Crystal  Symmetry  Case  Method  Remark  Result
cyclo[C(CH2CH3)(SiI2)CHCHCHCH]/IrSi(011), Si-terminated (axes b < a < c)  -  -  r2SCAN+rVV10//rev-vdW-DF2  the same calculation in rev-vdW-DF2 missed its lab check  E_f (vs. CH4(g), SiH4(g), HI(g), H2(g)) 2.69 eV
zinc-blende gallium(III) arsenide  F-43m, no. 216  interstitial Al (Al_i) diffusion, path: the lowest for long-range travel, charge +3  HSE  the same calculation in r2SCAN missed its lab check  volume of migration, defined as +∂E_m/∂p 0.1 Å^3; strain derivative of the migration barrier for biaxial strain in the (001) plane (tensile positive) 0 meV/%; minimum strain derivative of the migration barrier over orientations, uniaxial stress along [110] (tensile strain positive) -5 meV/%; maximum strain derivative of the migration barrier over orientations, uniaxial stress along [110] (tensile strain positive) 5 meV/%
methylated a-SiO2 representing SiOCH, with surface densities of 2.8 nm⁻² for Si-CH3 and 1.4 nm⁻² for OH  -  reaction O-[C3H9Si]* + Ru(acac)2(CO)2 → O-Ru(acac)(CO)2* + [C3H9Si]acac (Ru(acac)2(CO)2 = bis(acetylacetonato)dicarbonylruthenium) at a full inhibitor layer of (dimethylamino)trimethylsilane (bound by SiMe3(NMe2) + H* → SiC3H9* + C2H7N; 0.7 per nm²), lateral cell area: 1.45 nm²  ωB97M-V//r2SCAN+rVV10  not checked against measurements; one patch of a glass that a learned potential made; the slab may have a lower form  E_TS relative to the separated reactants 2.14 eV; activation barrier relative to the adsorbed state 3.18 eV; reaction energy with the products still adsorbed, referenced to the separated reactants 1.67 eV; reaction energy from the separated reactants to the separated products 1.78 eV
Co in fcc Cu (at the Σ3 (111)[1-10] coherent twin STGB)  -  substitutional solute on the Cu site, 1.51 atoms nm⁻²  r2SCAN + Landauer transport  this method missed its lab check on pure metals' clean boundaries; the solute hardly binds there; the solute's site lies off the boundary plane; the functionals differ widely on the added resistance; what a magnetic solute adds depends strongly on the functional; may not be converged  added area-specific resistance vs. the undoped boundary 0.0295 fΩ m²; specific resistance 0.0546 fΩ m²; electron reflection coefficient R (mean) 5.74 %; conductance per area from the Landauer formula 1.052 ×10¹⁵ S/m²
InGaZnO4 (amorphous, quench rate = 270 K/ps)  -  Zn atom (bonded to 4 O; to 3 O without the defect; 3.43 Å from the defect) at an O vacancy holding one H (charge -1; as H on metal; the missing O was bonded to 2 In and 1 Ga; nearest metals Zn at 1.7 Å, In at 2.0 Å, In at 2.5 Å, Zn at 3.0 Å and Ga at 3.5 Å)  r²SCAN  not checked against measurements; a learned potential made the glass; it may ionize in a larger cell; metals trap two of the electrons, and in HSE06 such forms are almost never as stable as charge +1; without the cell's charged background, about 0.2 eV higher per unit of positive charge; with the core hole its sign may differ  Zn 1s XPS binding energy shift (initial-state approximation) referenced to the mean of all Zn sites in the defect-free film -0.48 eV; initial-state Zn 1s core-level shift (CLS) from the same atom's binding energy in the pristine structure -1.18 eV
BN  F-43m  O on N's site next to a vacancy of N, charge 0, atom: N with 4 B at 1.51 to 1.56 Å, 4.7 Å from the defect  r2SCAN ΔSCF  such values missed their lab check  ΔE_B(N 1s) relative to the perfect crystal -0.46 eV; initial-state N 1s binding-energy shift with respect to the pristine crystal -0.48 eV; screening contribution to the N 1s binding-energy shift with respect to the pristine crystal 0.02 eV
Si(111) whose top-layer Si atoms each carry one H  -  etch step (*Si)2SiF2 + F(g) → (*Si)SiF3 + *Si• (F• breaking the Si-Si back bond; once the site has reacted with 1 HF), lateral cell area of 1.15 nm²  HSE06-D3(BJ)//r2SCAN+rVV10 with a CCSD(T) cluster correction  not checked against measurements; the path was followed in a higher electronic state  energy of the product relative to the separated reactants -4.01 eV
Al in place of one Nb atom 1.2 Å below the Si-terminated NbSi2(10-12) surface  -  -  r2SCAN+rVV10 on rescaled rev-vdW-DF2 geometries  the same calculation in rev-vdW-DF2 missed its lab check on pure metals  formation energy of substitutional Al on the Nb site (referenced to the elemental solids) 1.71 eV; seg. energy (ref. like site at depth 4.1 Å, negative favors this site) -1.59 eV
amorphous 1:2:1 indium-gallium-zinc oxide  -  O atom (bonded to 1 In and 2 Ga; to 1 In and 3 Ga without the defect; 1.55 Å from the defect) at interstitial H (charge -1; as a hydroxyl; nearest metals Ga at 2.4 Å, In at 2.5 Å, Ga at 2.8 Å, Ga at 2.9 Å and In at 3.0 Å)  LAK on r2SCAN geometries  such values missed their lab check; a learned potential made the glass; it may ionize in a larger cell; metals trap two of the electrons, and in HSE06 such forms are almost never as stable as charge +1; includes a lasting rearrangement of the glass  electric quadrupole coupling constant C_Q of the O-17 nucleus -3.51 MHz
one Cd atom on free-standing pristine monolayer 1H-WSe2  -  -  r2SCAN+rVV10  not checked against measurements  permeation barrier across the sheet, referenced to the landing site 5.91 eV
MoSn2  P6_222, no. 180  structure optimized with r2SCAN  r2SCAN + spin-orbit coupling  -  (ρ₀λ)_a, constant mean free path 24.1 ×10⁻¹⁶ Ω m²; resistivity–mean free path product for transport along c, constant-λ approximation 62.3 ×10⁻¹⁶ Ω m²; resistivity times electron mean free path (same λ for all states, from the directional mean of the conductivity) 30.3 ×10⁻¹⁶ Ω m²
the gas-phase reaction Si(NH2)4 → Si(NH2)3 + NH2  -  -  ωB97M-V//PBE0-D3(BJ)  not checked against measurements  BDE at 298 K 482.8 kJ/mol; Gibbs free energy of reaction at 298 K and 1 bar 426 kJ/mol; Gibbs free energy of reaction at 500 K and 1 bar 388 kJ/mol; Gibbs free energy of reaction at 700 K and 1 bar 350 kJ/mol